At the r²SCAN level, YPt5Si2 (Immm) shows a mean Bader charge (Y) of 1.89 e, a mean Bader charge (Pt) of -0.95 e and a mean Bader charge (Si) of 1.43 e.
At the r2SCAN shifted to the HSE06 gap level, HfGeO₄ (I4₁/amd) shows a refractive index at long wavelengths of 1.92, an electronic permittivity of 3.70, a refractive index at 589 nm of 1.95, a birefringence at long wavelengths of 0.088, a birefringence at 589 nm of 0.091 and a Abbe number of 52.
At the r²SCAN level, CePt5 (P6/mmm) shows an absorption of a small sphere in water (400 to 700 nm) of 13 μm²/μm³ and an absorption of a small sphere in water (700 to 1350 nm) of 3.6 μm²/μm³.
At the r²SCAN level, La2HfVN5 (Cmc21) shows a volume of 14.3 Å³ per atom.
According to r²SCAN, the calcium scandium palladium arsenide CaScPd₂As₂ (P6₃/mmc) has a shear modulus of 34.5 GPa, a Young's modulus of 91.6 GPa, a Poisson ratio of 0.33, a density of 6.48 g/cm³, a hydrostatic bulk modulus of 82.7 GPa and a universal anisotropy index of 0.40.
At the r2SCAN+SOC level, the manganese gold antimonide MnAu₅Sb (P4/mmm) shows a magnetic anisotropy constant of 0.83 MJ/m³ and a magnetic anisotropy energy of 0.71 meV per magnetic atom.
At the r²SCAN level, the thallium chromium protactinium sulfide Tl₃Cr₂PaS₆ (C2/m) shows a theoretical band gap of 0.00 eV.
At the r2SCAN+U level, Cr₃BO₆ (Pnma) shows an electrons per atom (filled shells, Cr 3d) of 4.1, a band centre from the valence band top (filled shells, Cr 3d) of -2.56 eV, an electrons per atom (filled shells, B 2p) of 1.0, a band centre from the valence band top (filled shells, B 2p) of -6.92 eV, an electrons per atom (filled shells, O 2p) of 5.0 and a band centre from the valence band top (filled shells, O 2p) of -4.45 eV.